Calculated properties

## amorphous In-Ga-Zn oxide (In:Ga:Zn = 3:1:2), O atom (bonded to 1 In, 1 Ga and 2 Zn; 3.24 Å from the defect) at interstitial H (charge -1; as H on metal; nearest metals In at 1.8 Å, Zn at 1.8 Å, In at 2.8 Å, Zn at 2.8 Å and Zn at 3.0 Å)
r2SCAN results
remark: such values missed their lab check; a learned potential made the glass; usually not the lowest form at this charge; includes a lasting rearrangement of the glass
quadrupole coupling C_Q of ¹⁷O: -2.76 MHz
field-gradient asymmetry η: 0.63